Calculated properties

crystal & symmetry & system & method & remark & result \\
\hline
KCoO2 & P1 & (011) surface & r2SCAN meta-GGA & may be polar & surface energy σ 0.4 J m⁻² \\
In$_3$MoO$_6$ (indium molybdenum oxide) & Ia-3 & - & r2SCAN+U & - & shear modulus of elasticity 66 GPa; modulus of elasticity in tension 177 GPa \\
C$_3$F$_{18}$LiP & P-1 & - & r2SCAN+rVV10 & - & K$_0$ 12 GPa \\
Sc$_2$Sn$_2$O$_5$ (scandium tin oxide) & P2$_1$/c & - & r2SCAN+rVV10 & - & mean atomic volume 15 Å^3/atom \\